Calculated properties

compound; case; theory; remark; ¹⁷O C_Q [MHz]
melt-quenched amorphous InGaZnO4 (quench rate 270 K/ps); "O atom (bonded to 1 In and 2 Ga; 3.63 Å from the defect) at an O vacancy (charge +2; the missing O was bonded to 1 In, 1 Ga and 1 Zn; nearest metals Zn at 1.7 Å, In at 2.1 Å, Ga at 2.9 Å, Zn at 3.2 Å and Zn at 3.5 Å)"; LAK on r2SCAN geometries; "such values missed their lab check; a learned potential made the glass; includes a lasting rearrangement of the glass"; 4.17